We ran r2SCAN on an O atom (of a hydroxyl; neighbours Ga at 1.97 Å (which has 4 O), In at 2.24 Å (5 O), Zn at 2.31 Å (5 O); H at 0.966 Å; 0.97 Å from the defect) at interstitial H (charge +1; as a hydroxyl; nearest metals Ga at 2.4 Å, In at 2.6 Å, Zn at 2.8 Å, Ga at 3.2 Å and Zn at 3.3 Å) in a-InGaZnO4 (low density, 4.75 g/cc) (remark: not checked against measurements; a learned potential made the glass; without the cell's charged background, about 0.2 eV higher per unit of positive charge; with the core hole its sign may differ) and found that its initial-state O 1s core-level shift (CLS) from the mean O binding energy in the defect-free film is 1.13 eV and its O 1s binding energy shift without final-state effects, relative to the same atom in the absence of the defect is 2.09 eV.